Computed values

a-MoO3 (4.1 OH/nm², model of Mo native oxide) vs. a-SiO2 (4.1 OH/nm²), initial uptake of MoCl5 after the inhibitor butanethiol (100 Pa; a layer with a one-molecule gap in each cell wherever it stays), precursor at 10 Pa by transition-state theory on HSE06-D3(BJ)//r2SCAN+rVV10 (no better than guessing on published processes) (remark: r2SCAN+rVV10 missed its lab check on sticking probabilities; first steps on ideal surfaces, not a film's selectivity; one patch of a glass that a learned potential made; the limits are for a further step that takes 1 s or no time; the slab has a lower form; this approach missed its lab check on selectivity; uptake on SiO2 may be too low; uptake on oxidised Mo is rough) → lower bound on log10 of the oxidized Mo:SiO2 uptake-rate ratio at 250 °C -4.7, lower bound on log10 of the oxidized Mo:SiO2 uptake-rate ratio at 400 °C -3.8, upper limit of log10 of the uptake rate on oxidised Mo over that on SiO2 at 250 °C -2.3, upper limit of log10 of the uptake rate on oxidised Mo over that on SiO2 at 400 °C -2.0